DFT results

At the DFT (PBEsol) level, AgMg2AlSe4 (I-42m) shows a static dielectric constant of 8.
According to DFT (r2SCAN), CsK3Au2Bi2 (Pm) (remark: doubtful) has a static dielectric constant of 14.
According to r2SCAN+D3(BJ)-ATM, SrMoO4 (C2/c) (on the lattice of HgMoO4) has a static dielectric constant of 18. When unstrained SrMoO4 (I41/a) is measured, the static permittivity is 9.49 (ceramic, microwave frequency).
According to DFT (PBEsol), NaInSe2 (I-42d) has a static dielectric constant of 9.
At the DFT (PBEsol) level, SrCa2Se3 (P-3m1) shows a static dielectric constant of 12.
At the DFT (PBEsol) level, GeSi5 (Imm2) (remark: doubtful) shows a static dielectric constant of 14.
According to DFT (PBEsol), pyrite-type SiN2 (+0.5% strain applied along the [110] axis) has a static dielectric constant of 11.
At the DFT (r2SCAN) level, Ga2SiS (I-42d) (+2% strain applied along the [100] axis) shows a static dielectric constant of 14.
According to DFT (PBEsol), LaAuSe2 (C2/m) (remark: doubtful) has a static dielectric constant of 17.
According to DFT (LDA), SnHfO3 (R3m) has a static dielectric constant of 24.
At the DFT (r2SCAN) level, Hf2ZrS6 (Cm) shows a static dielectric constant of 32.
At the DFT (PBEsol) level, KI2 (R-3m) shows a static dielectric constant of 13.
According to DFT (PBEsol), SrCdO2 (Pnma) (remark: doubtful) has a static dielectric constant of 16.
According to DFT (PBEsol), FrAuSe (Cmcm) (in the FrAuS lattice) (remark: doubtful) has a static dielectric constant of 8.
According to DFT (PBEsol), Ca2BiIO6 (R3) has a static dielectric constant of 26.
According to DFT (PBEsol), Sr2CaO3 (P-3m1) has a static dielectric constant of 18.
According to DFT (PBEsol), PbS (P2_1/m) (at 1.5 GPa) (remark: doubtful) has a static dielectric constant of 34. Measurements on PbS (Fm-3m) at ambient pressure find a static permittivity of 170.
According to DFT (PBEsol), ordered K0.25Rb0.75BrF (Amm2) has a static dielectric constant of 9.
At the DFT (PBEsol) level, MgZrIrIn (F-43m) (-3% uniaxial strain along [110]) (remark: doubtful) shows a static dielectric constant of 36.
At the DFT (PBEsol) level, ordered In0.25Al0.75P0.5Sb0.25As0.25 (Cm) (remark: doubtful) shows a static dielectric constant of 13.
At the DFT (LDA) level, LiHfIrGe (F-43m) shows a static dielectric constant of 26.
According to DFT (PBEsol), Mg6TiO8 (Fm-3m) has a static dielectric constant of 13.
At the DFT (PBEsol) level, YTlSSe (P-6m2) (-3.6% axial strain along [0001] at fixed cross-section) shows a static dielectric constant of 19.
According to r2SCAN+D4, BaHBr2 (P2/m) has a static dielectric constant of 8.
According to DFT (r2SCAN), ZnCdSn3O8 (Cm) (+1% strain applied along the [010] axis) has a static dielectric constant of 11.
At the DFT (PBEsol) level, ordered Cs0.5K0.5Br (R-3m) (at 3 GPa) shows a static dielectric constant of 5.
At the DFT (PBEsol) level, AlScO3 (P2_1/m) shows a static dielectric constant of 16.
At the DFT (PBEsol) level, MgCd2ZnTe4 (Pmm2) (remark: doubtful) shows a static dielectric constant of 11.
At the DFT (PBEsol) level, BaSrHf2O6 (R3) shows a static dielectric constant of 14.
According to DFT (r2SCAN), CsCdAs (C2/m) (on the lattice of CsZnAs) (remark: doubtful) has a static dielectric constant of 11.
According to DFT (r2SCAN), LaTlSSe (P-6m2) (in the YTlSSe lattice) has a static dielectric constant of 18.
At the DFT (r2SCAN) level, Ca4PoTe3 (Pm-3m) shows a static dielectric constant of 12.